DFT results

clean Mo(110), surface Mo atom (bonded to 10 Mo, and to 2 O and C of the adsorbate; 0.2 Å above the adsorbate-free surface's top heavy atom) beside the adsorbed product of the step CCTBA → CO* + C11H10Co2O5* (CCTBA dissociates at its Co-C bond), coverage 0.89 per nm²; PBEsol ΔSCF on r²SCAN+rVV10 geometries (remark: its lab check passed, but had no case like this; the product may have lower forms); core-level Mo 3d5/2 binding energy (from the Fermi level, calibrated to one measured line) 228.04 eV; core-level Mo 3d5/2 binding-energy shift (relative to the substrate's own line) 0.14 eV